First-principles data

LDA gives the (112̄0) surface of rhombohedral In₅N₃P₂ (R3m) (5.6 Å film) (remark: doubtful: it includes the strain energy of another functional's geometry) a surface energy σ of 0.94 J/m².
PET-OMAD-S (machine-learned potential) gives the (010) surface of CdHgZn3Te5 (Cm) (8.8 Å film) a surface energy σ of 0.25 J/m².
PBEsol predicts that the (100) surface of tetragonal LaIrSn₃ (I4mm) (11.9 Å film) has a surface energy σ of 0.87 J/m².
PBEsol predicts that the (111) surface of cubic Y₆In₂N (Fm3̄m) (22.1 Å film) has a surface energy σ of 1.13 J/m².